{"formula": "copper germanium telluride", "sg": "P1, no. 1", "xc": "r2SCAN+rVV10", "calculated VBM–CBM gap [eV]": 0.00}